Computed values

When a Ga atom (bonded to 5 O; 3.66 Å from the defect) at an O vacancy (charge 0; the missing O was bonded to 1 In and 3 Zn; nearest metals In at 1.4 Å, Zn at 1.7 Å, Zn at 2.1 Å, Zn at 2.4 Å and Ga at 3.7 Å) in amorphous InGaZnO₄ quenched at 270 K/ps is calculated with HSE06 on r2SCAN geometries (remark: such values missed their lab check; a learned potential made the glass; the sign means little, as η is near 1), the ⁷¹Ga quadrupolar coupling constant C_Q is 15.7 MHz.